{"formula": "LaRe₄Ge₂", "sg": "I4₁/amd, No. 141", "case": "element: Ge", "xc": "r2SCAN, harmonic", "1D u_rms(Ge) at 298 K (r2SCAN) [Å]": 0.063}